ωB97X-D3(BJ) predicts that gaseous Zn(CH3N(CH3)NH)(C2H5) has a molecular dipole moment of 0.68 D.
ωB97M-V without VV10//ωB97X-D3(BJ) gives gaseous BiBr2 (name: bismuth dibromide) a molecular dipole moment of 3.27 D.